With RS-DDH, we obtain for HfSe₂I₂ (space group C2/m, monoclinic) a calculated E_gap of 2.28 eV. In the lab, GeS2 (amorphous) shows an optical gap of 3.07 eV (298 K, Tauc gap). With GW (G0W0 from PBE), we obtain for germanium disulfide (space group I4̄2d, tetragonal) a calculated E_gap of 3.96 eV.